| Formula | Symmetry | Functional | Mean atomic volume [Å3/atom] |
|---|---|---|---|
| lithium barium titanium oxide (Li₂BaTiO₄) | I4̄2m, tetragonal | hybrid DFT (HSE06) | 13.3 |
| strontium lithium oxide (SrLi₂O₂) | I4₁/amd, tetragonal | r2SCAN+D4 | 13.5 |